Formula  Symmetry  Case  Functional  Remark  Energy of substitution [eV]
La4GeBiTe2  P2/m  In substituting for Bi, 1 in 4  DFT (PBEsol)  -  1.83
Mo₂CSi  P6̄m2, no. 187  molybdenum-site niobium, 1 out of 18  vdW-DF3-opt2  doubtful: it includes the strain energy of another functional's geometry  -0.25
K2NiF4-type C2S  I4/mmm, no. 139  calcium-site magnesium, 1 out of 10  DFT-LDA  doubtful: it includes the strain energy of another functional's geometry  2.02
Sb₂SeTe₂  P1̄, no. 2  selenium-site arsenic (6-fold site), 1 out of 6  OFR2  doubtful: it includes the strain energy of another functional's geometry  0.95
GeSb₄STe₆  P3̄m1, no. 164  antimony-site hafnium (next to 6 Te), 1 out of 12  PET-OMat-S (machine-learned potential)  doubtful: it includes the strain energy of another functional's geometry  -1.59
La2Ni3PtGe4  C222  Si substituting for Ge (site 1 of 3), 1 in 12  SOGGA  doubtful: it includes the strain energy of another functional's geometry  -0.26
cadmium indate (CdIn₂O₄)  I4₁/amd, no. 141  cadmium-site platinum, 1 out of 4  DFT (r2SCAN)  doubtful: the run may have ended in a false, metastable or unconverged electronic or spin state  4.82
w-BN  P63mc  As substituting for B, 1 in 36  PET-MAD-S 1.6 (machine-learned potential)  -  7.40
beta-MgMoO4  C2/m  Zn substituting for Mg (site 2 of 2), 1 in 4  optB88-vdW  doubtful: it includes the strain energy of another functional's geometry  3.27
AuAg₂  Fddd, no. 70  gold-site gallium, 1 out of 8  rev-vdW-DF2  doubtful: it includes the strain energy of another functional's geometry  -0.09
A15 Mo₃Ge  -  molybdenum-site yttrium, 1 out of 24  r²SCAN+SOC  doubtful: it includes the strain energy of another functional's geometry  1.11
lead diselenide (PbSe₂)  I4/mcm, no. 140  lead-site gold, 1 out of 8  DFT-LDA  doubtful: it includes the strain energy of another functional's geometry  1.70
CuInCr₄S₈  F4̄3m, no. 216  sulfur-site arsenic (next to 3 Cr and 1 In), 1 out of 16  hybrid DFT (HSE06)  doubtful: it includes the strain energy of another functional's geometry  2.34
ordered Hg₀.₄Zn₀.₆Se  Cm, no. 8  zinc-site cadmium (site 1 of 3), 1 out of 9  DFT-LDA  doubtful: it includes the strain energy of another functional's geometry  0.24
Zn2SiO4-V  Imma  Se substituting for O (site 1 of 4), 1 in 16  MACE-MPA-0 (machine-learned potential)  -  5.94
KTlO₂  R3̄m, no. 166  thallium-site cadmium, 1 out of 13  MACE-MPA-0 (machine-learned potential)  -  -0.21
HfCr₂Al₅  C2/m, no. 12  hafnium-site titanium, 1 out of 4  hybrid DFT (HSE06)  doubtful: the cells may be in different spin or electronic states, so their differences needn't come from the stated change  -10.80
BaPd₅  P6/mmm, no. 191  palladium-site cadmium (6-fold site), 1 out of 30  DFT (PBEsol)  doubtful  -0.69
ordered Ge₀.₀₆₂₅Si₀.₉₃₇₅  R3, no. 146  silicon-site antimony (site 5 of 7), 1 out of 30  DFT (PBEsol)  -  0.59
CuGaBr₄  I4̄, no. 82  bromine-site tellurium, 1 out of 20  DFT-LDA  doubtful: it includes the strain energy of another functional's geometry  1.99
Cu₇In₆  R3̄m, no. 166  indium-site zinc (16-fold site), 1 out of 24  PET-OMAD-S (machine-learned potential)  -  -0.30
NaCN₄H₃O  Pmma, no. 51  carbon-site phosphorus, 1 out of 4  r²SCAN+rVV10  doubtful: it includes the strain energy of another functional's geometry  1.90
Y2Rh3Ge  R-3m  La substituting for Y, 1 in 8  PET-OMat-S (machine-learned potential)  -  0.25
Zr4V2C3N3  P3m1  Co substituting for V (next to 6 N), 1 in 6  r²SCAN+rVV10  -  2.41